Crystal, Space group, Case, Method, Remark, Result
BaIn2Te4, "Cccm, orthorhombic", -, r²SCAN, -, electronic permittivity 7.47
MgFeGe2O6, "C2/c, monoclinic", -, harmonic phonons in HSE06 (with PBEsol+U's Born charges), -, mean phonon frequency by HSE06 399 cm⁻¹; zero-point energy by HSE06 74.2 meV per atom; lowest phonon among the waves that double the cell (negative if imaginary) by HSE06 77 cm⁻¹; top of the phonon spectrum by HSE06 900 cm⁻¹; root-mean-square displacement of Mg along one axis at 0 K by HSE06 0.052 Å; mean force constant of Mg by HSE06 147.2 N/m
Ti2MnFe3, P63/mmc, -, r²SCAN, -, calculated band gap 0.00 eV
Ba3LaO4, C2/m, -, r²SCAN, -, volume 19.9 Å³ per atom
La3Ni2Ge2, "Pbcm, orthorhombic", -, PBEsol, -, density 7.64 g/cm³; energy above competing phases 13 meV/atom; states at Fermi level 0.84 per eV per atom
Hf2TiO6, "Pbcn, orthorhombic", -, DD-r2SCANH with spin-orbit coupling, -, excess of the least direct gap over the band gap by DD-r2SCANH 0.03 eV
(1 0 0) Co(C6H6O2N4S)2(NO3)2 surface, "P-1, triclinic", -, r²SCAN, -, surface energy 0.06 J/m²
CrGeSe3, "R-3, rhombohedral", -, r2SCAN+rVV10, the magnetic order is undecided, largest atomic moment 2.96 μB; magnetisation 0.31 T; lead of parallel spins over the best other order 3 meV per magnetic atom
Ca2Zr3O8, "C2/m, monoclinic", -, HSE06, -, calculated band gap 5.40 eV
Rb2Te2, P-62m, -, r2SCAN+rVV10, -, net moment 0.00 μB per atom
monoclinic Y2MoO6, -, -, "HSE06, on the structure from r2SCAN", -, electronic permittivity in HSE06 4.11
Ag2CrF8, "P-1, triclinic", -, HSE06, -, calculated least direct gap 2.82 eV
TmAgTe2, P-3m1, -, r2SCAN+rVV10, -, shear modulus 22 GPa; Young's modulus 59 GPa
ZnIn2TeSe3, "P2/m, monoclinic", -, r2SCAN+rVV10, -, shear modulus 17 GPa; Young's modulus 43 GPa
Sr2TeBr2, "P-3m1, trigonal", temperature: 300, HSE06, -, lattice thermal conductivity along c at 300 K by the Boltzmann equation in HSE06 0.36 W/(m K)
In2GeS, I-42d, -, evGW0, -, calculated band gap 0.58 eV
Ga2AlN3, "Cmc21, orthorhombic", -, r2SCAN+rVV10, -, energy of formation -1.02 eV per atom
MgCN2, "R-3m, rhombohedral", -, DD-r2SCANH, -, excess of the least direct gap over the band gap by DD-r2SCANH 0.78 eV
ScTi2N2, "Immm, orthorhombic", -, "r2SCAN, from the Fermi surface", -, mean plasma frequency 3.96 eV
Cs2ZrW3O12, "C2, monoclinic", -, r2SCAN+rVV10, -, energy of formation -2.67 eV per atom
1T-TiSe2, -, -, PBEsol, -, bulk modulus 36 GPa
(0 0 1) Ba4LaO(BO3)3 surface, "Cm, monoclinic", -, r²SCAN, -, surface energy 0.65 J/m²
monoclinic Li2SnO3, -, -, Boltzmann equation in r2SCAN, -, "mean width of the phonons, as a share of their frequency, at 300 K by the Boltzmann equation in r2SCAN 13.27 %"
ordered Hg0.25Zn0.75Te, "Pmn21, orthorhombic", -, r²SCAN, -, lattice thermal conductivity in its best direction at 300 K by the Boltzmann equation in r2SCAN 2.95 W/(m K); rise in the lattice thermal conductivity in r2SCAN at 300 K with one isotope of each element 1.2 %